Simulation summary

PBE+D3(BJ) gives Au1 Cu1 F2 O4 [No. 5] a unit cell dimension a of 7.463 angstrom, a unit-cell edge length b of 6.634 angstrom, a length of lattice vector c of 4.305 angstrom, a mass density of 5.652 g/cm3, an avg. NN distance rNN of 1.630 angstrom and a lattice angle β of the conventional cell of 92.10 degrees.
PBEsol predicts that a neutral gallium vacancy (next to 3 P and 1 Sb) in ordered GaP₀.₅Sb₀.₅ [No. 160] (32-atom cell) has a calculated energy gap between occupied and unoccupied states of 0.000 eV.
PBEsol predicts that Fe1 Ni1 (100) [No. 5] (6.0 Å film) has a work function Φ of 5.05 eV.
PET-OMAD-S (machine-learned potential) predicts that C3 Hf4 N1 [No. 221] has a frequency of the highest optical mode at Γ in the computed cell of 577.6 1/cm and a HfC–HfN mixing energy (Fm3̄m endmembers as reference) of -65.21 meV atom⁻¹.
PBEsol gives a gallium-on-tin substitution (site 2 of 3) in Hf1 O8 Sn3 [No. 47] (1 in 6) (remark: doubtful) a net magnetic moment of the simulation cell (spin only) of 0.337 μ_B and a highest spin moment of any atom of 0.043 μ_B.
HSE06@PBE predicts that a two-dimensional crystal of B₂O₃ (boron trioxide) [No. 167] (2 layers) has an electron affinity χ of 1.58 eV.
r2SCAN+D3(BJ) predicts that Sb4Se5S [Pmn21] (remark: doubtful: it includes the strain energy of another functional's geometry) has a Sb₂Se₃–Sb₂S₃ mixing energy (Pnma endmembers as reference) of 1.942 meV atom⁻¹.
HSE06@PBE predicts that the (001) surface of NaZnF3 [Pnma] (5.4 Å film) has a calculated smallest valence-to-conduction band gap at the same k-point of 6.291 eV.
MACE-MPA-0 (machine-learned potential) gives a two-dimensional crystal of ordered W₀.₅Mo₀.₅S₂ [No. 8] (1 layer) (remark: doubtful: it includes the strain energy of another functional's geometry) a formation energy per atom of -0.85 eV per atom.
PBEsol predicts that a neutral Ta vacancy in TaWMoRu [F-43m] (32-atom cell) has an average DOS within approximately ±0.4 eV of the Fermi level of 0.575 states/eV per atom.
WC gives Co1 Ni3 Pd2 (010) [No. 38] (7.5 Å film) an average DOS within approximately ±0.2 eV of the Fermi level of 1.503 states/eV per atom, a DOS spin polarization near EF of -84.28 % and a highest spin moment of any atom of 2.078 μ_B.
PBEsol predicts that Cu1 Ni1 (112̄0) [No. 187] (3.7 Å film) has a calculated band gap Eg of 0.00 eV.